Computed values

Q: What does DFT (r2SCAN) give for Cu6SbVTe8 in P-4m2?
A: The enthalpy of formation is -0.13 eV per atom.

Task: estimate the DFT-PBEsol result for Ce$_2$N$_2$Cl$_5$ in Cmmm, No. 65.
Answer: enthalpy of formation -1.00 eV per atom

Task: estimate the SevenNet-l3i5 (machine-learned potential) result for Nb$_4$Cr$_2$IrRh in P4/mmm, No. 123.
Answer: enthalpy of formation -0.28 eV per atom

Q: What does DFT (r2SCAN) give for Cd3MnS3Se in P4/mmm (remark: not the ground state)?
A: The enthalpy of formation is -0.74 eV per atom.

Q: What does DFT-PBEsol give for Ta$_2$Nb$_2$Cr$_6$CoNi in P2/m, No. 10?
A: The enthalpy of formation is -0.10 eV per atom.

Q: What does rVV10 give for C$_8$H$_8$BrNSe$_2$ in P2$_1$, No. 4?
A: The enthalpy of formation is -0.03 eV per atom.

Task: estimate the DFT (r2SCAN) result for Sn$_4$Ge$_2$S$_3$Te$_3$ in Pm, No. 6 (remark: doubtful: it includes the strain energy of another functional's geometry).
Answer: enthalpy of formation -0.22 eV per atom

Task: estimate the DFT-PBEsol result for LaNbO4 in I41/amd.
Answer: enthalpy of formation -3.19 eV per atom

Task: estimate the DFT (r2SCAN) result for Sr$_6$SbP$_5$ in P31m, No. 157.
Answer: enthalpy of formation -1.19 eV per atom

Task: estimate the PET-MAD-S 1.6+D3(BJ) (machine-learned potential) result for C$_{10}$H$_{10}$F$_6$ClN$_2$P in C2/m, No. 12.
Answer: enthalpy of formation -0.71 eV per atom

Task: estimate the vdW-DF3-opt2 result for AlSbSe$_2$Te in P3m1, No. 156.
Answer: enthalpy of formation -0.48 eV per atom

Q: What does DFT-PBEsol give for cobalt sulfarsenide (CoAsS) in P2$_1$/c, No. 14?
A: The enthalpy of formation is -0.56 eV per atom.

Q: What does r2SCAN+D3(BJ) give for C$_{28}$F$_{14}$S$_2$ in P$\bar{1}$, No. 2?
A: The enthalpy of formation is -0.57 eV per atom.

Task: estimate the DFT (LDA) result for Co$_3$Pt$_2$Si$_5$ in C2/m, No. 12 (remark: doubtful: it includes the strain energy of another functional's geometry).
Answer: enthalpy of formation -0.44 eV per atom

Q: What does r2SCAN+rVV10 give for Ti$_3$Cr$_2$ in I4/mmm, No. 139 (remark: doubtful: it includes the strain energy of another functional's geometry)?
A: The enthalpy of formation is 0.20 eV per atom.

Q: What does vdW-DF-cx give for Au$_2$Mg$_3$ in R$\bar{3}$m, No. 166 (remark: doubtful: it includes the strain energy of another functional's geometry)?
A: The enthalpy of formation is -0.26 eV per atom.